crystal & space group & system & functional & remark & result \\
\hline
TiSnS$_4$ & - & nanosheet, +2.4% biaxial strain in its plane & DFT (PBE) & - & mean distance to the closest neighbouring atom 2.503 Å; thickness t measured between outermost atomic centres 2.830 Å; shortest S–neighbor distance in the first coordination shell 2.469 Å; longest S–X distance (X = first-shell neighbor) 2.653 Å \\
GeScSbTe4 & R3m & -0.8% biaxial strain in the (0001) plane & rev-vdW-DF2 & - & a-axis lattice constant 4.153 Å; lattice parameter c 41.78 Å; density ρ 5.984 g cm⁻³; mean distance to the closest neighbouring atom 2.905 Å; shortest Te–neighbor distance in the first coordination shell 2.826 Å; longest Te–X distance (X = first-shell neighbor) 3.283 Å \\
ordered Ga$_{0.5}$In$_{0.5}$P$_{0.5}$Sb$_{0.5}$ & Pmm2, orthorhombic & -2% biaxial strain in the (001) plane & PET-OMAD-S (machine-learned potential) & - & lowest zone-center optical phonon frequency (negative if imaginary) 52.89 1/cm \\
cubic strontium titanate & Pm$\bar{3}$m, cubic & +1.5% shear strain between [110] and [001] & rigid-ion Morse (force field) & - & lowest zone-center optical phonon frequency (negative if imaginary) 163.8 1/cm \\
Zn3Al2SnO8 & Cm & on the lattice of Cd3Al2SnO8 & DFT (r2SCAN) & - & electron band mass 0.26 m₀ \\
ordered Ge$_{2.5}$Si$_{0.5}$N$_4$ & I$\bar{4}$, tetragonal & +1% biaxial strain in the (001) plane & DFT (r2SCAN) & - & out-of-plane strain ε$_⊥$ for the (001) orientation -1.093 % \\
ordered PbZr$_{0.5}$Ti$_{0.5}$O$_3$ & I4mm, tetragonal & +1% biaxial strain in the (001) plane & DFT (PBEsol) & doubtful & electron band mass 0.84 m₀ \\
Mg$_3$RuC$_4$ & Immm, orthorhombic & - & DFT (PBEsol) & - & density ρ 4.174 g cm⁻³; mean distance to the closest neighbouring atom 1.809 Å; a-axis lattice constant 3.409 Å; cell parameter along the b axis 4.453 Å; lattice parameter c 11.64 Å; average Mg-site bond length (first coordination sphere) 2.361 Å \\